First-principles data

r²SCAN+rVV10 gives the coincidence interface of Cu(111) with two sheets of 2H-MoS2 (surface cell ratio 19:12, misorientation 6.6°, ε1 = -0.2% and ε2 = -0.2% in MoS2) (remark: not checked against measurements; an idealized interface) a cleavage work within the copper, leaving the interfacial copper layer attached of 3.53 J/m2.
RPBE predicts that the coincidence interface of Cu(111) with Al-terminated α-Al2O3(0001) (surface cell ratio 13:4, misorientation 13.9°, ε1 = -4.2% and ε2 = -4.2% in Al2O3) (remark: not checked against measurements; an idealized interface; the partner is strained, as a thick film wouldn't be) has a cleavage work within the copper, leaving the interfacial copper layer attached of 2.01 J/m2.
r²SCAN+rVV10 gives the coincidence interface of Cu(111) with Ta-terminated rock-salt TaN(111) (surface cell ratio 13:9, misorientation 13.9°, ε1 = -2.3% and ε2 = -2.3% in TaN) (remark: not checked against measurements; an idealized interface; the partner has distorted) a cleavage work within the copper, leaving the interfacial copper layer attached of 3.52 J/m2.
r²SCAN+rVV10 predicts that the coincidence interface of Cu(111) with N-terminated TiN(111) (surface cell ratio 4:3, misorientation 30°, ε1 = -2.4% and ε2 = -2.4% in TiN) (remark: not checked against measurements; an idealized interface) has a cleavage work within the copper, leaving the interfacial copper layer attached of 4.06 J/m2.
r2SCAN predicts that the coincidence interface of Cu(111) with two sheets of graphene (12:13 surface unit cell match, twist angle 16.1°, graphene strain -1.5% and -1.5%) (remark: not checked against measurements; an idealized interface) has a cleavage work within the copper, leaving the interfacial copper layer attached of 2.72 J/m2.
PBEsol gives the coincidence interface of Cu(111) with Si-terminated 3C-SiC(111) (surface cell ratio 13:9, misorientation 13.9°, ε1 = -1.4% and ε2 = -1.4% in SiC) (remark: not checked against measurements; an idealized interface) a cleavage work within the copper, leaving the interfacial copper layer attached of 3.07 J/m2.
PBEsol predicts that the coincidence interface of Cu(111) with Ru(0001) (domain matching at 13:12 surface unit cells, 16.1° twist, Ru carrying strains of -2.7% and -2.7%) (remark: not checked against measurements; an idealized interface) has a cleavage work within the copper, leaving the interfacial copper layer attached of 3.36 J/m2.
r²SCAN+rVV10 gives the coincidence interface of Cu(111) with W(110) (domain matching at 10:8 surface unit cells, 5.3° twist, W carrying strains of -0.3% and -2.3%) (remark: not checked against measurements; an idealized interface) a cleavage work within the copper, leaving the interfacial copper layer attached of 3.81 J/m2.